crystal  symmetry  case  method  remark  result
LaRuSi3  I4mm  (100) surface, ending in LaRuSi3 over LaRuSi3  r²SCAN  -  direction-averaged surface stress (tensile positive) 2.3 N/m
BaNiF4 (barium nickel fluoride)  Cmc2_1  (110)-oriented surface, outermost layer F, subsurface Ni  r²SCAN+U  -  change in distance of the outermost F atoms from the slab midplane on relaxation 0.29 Å
Sr2Si2Se5  P21/c  Si vacancy, site 4e at 0.49 0.02 0.69, in the growth that favours it most  r²SCAN+rVV10 with HSE06 band edges  further charges may be stable  defect formation energy of the +2 charge state for EF at the valence band edge 0.69 eV; defect formation energy of the +1 charge state for EF at the valence band edge 1.45 eV; defect formation energy of the 0 charge state for EF at the valence band edge 2.02 eV; defect formation energy of the -1 charge state for EF at the valence band edge 3.66 eV; defect formation energy of the -2 charge state for EF at the valence band edge 5.40 eV; defect formation energy of the -3 charge state for EF at the valence band edge 7.60 eV
ZnMgO2  P3m1  neutral Mg vacancy (V_Mg), magnesium-rich environment  r²SCAN  -  energy of formation 8.8 eV
Ba5Se4S  Immm  self-trapped electron polaron  r²SCAN+rVV10  no self-trapped carrier was found  self-trapping energy EST 0.00 eV
BiInO3  Pna21  self-trapped electron  r²SCAN  -  self-trapping energy EST 0.51 eV; level position below the CBM 1.84 eV; structural distortion energy ΔE_dist 1.33 eV
beta-ZnP2  P21/c  Se on P's site, site 4e at 0.38 0.57 0.72, in the growth that favours it most  r²SCAN with HSE06 band edges  -  defect formation energy of the +1 charge state for EF at the valence band edge 0.91 eV; defect formation energy of the 0 charge state for EF at the valence band edge 1.56 eV; defect formation energy of the -1 charge state for EF at the valence band edge 2.60 eV
Cu2GeS3 (copper germanium sulfide)  Imm2  H in an interstitial position (H_i), in the growth environment that most promotes this defect  r²SCAN with HSE06 band edges  further charges may be stable  defect formation energy of the +1 charge state for EF at the valence band edge 1.18 eV; defect formation energy of the -1 charge state for EF at the valence band edge 2.39 eV